[rVV10] W₂MoZrTe₈ in Pm (remark: doubtful: the cell and its end members may not have kept one structure): mixing enthalpy with respect to Pm ZrMo₃Te₈ and Pm ZrW₃Te₈ = 1.229 meV per atom